First-principles data

TlAuF6 (space group P41212) / r2SCAN+rVV10 / magnetic moment 0.0 μ_B/atom